DFT results

When PtPdNi₂Si₃Ge (space group Pm) is calculated with PBE (remark: doubtful: it includes the strain energy of another functional's geometry), the excess enthalpy over a mechanical mixture of Pm PtPdNi₂Ge₄ and Pm PtPdNi₂Si₄ is 2.465 meV atom⁻¹.